First-principles data

α-quartz SiO2(10-10) with 7.6 vicinal silanols per nm², etch step (*O)3Si(OH) + HCl(g) → (*O)3SiCl + H2O(g) (HCl replacing OH), 1.31 nm² cell; rev-vdW-DF2//r²SCAN+rVV10 (remark: not checked against measurements); energy change on adsorption of the intact reactant (negative if bound): -0.38 eV; net energy change from isolated reactants to isolated products: 0.60 eV; energy of reaction from infinitely separated reactants to surface-bound products prior to desorption: -0.01 eV; energy required to desorb the volatile reaction product: 0.61 eV
otherwise Cl-saturated Si(001)(2×1), reaction PH3(g) → PH2* + H* (dissociative adsorption) at the two atoms of one dimer (bare Si and bare Si), 2.36 nm² cell; r²SCAN+rVV10 (remark: not checked against measurements); energy of adsorption before reaction, with negative values for bound states: -1.47 eV; reaction energy with the separated reactants as the zero of energy, to the product: -2.55 eV